{"formula": "GdSiO", "sg": "C2/m", "xc": "hybrid DFT (HSE06)", "heat of formation [eV/atom]": -2.2}